- Mo1 Zn4 (Im-3m): r2SCAN frequency of the lowest Γ-point optical mode (negative values denote imaginary frequencies) -35.71 cm⁻¹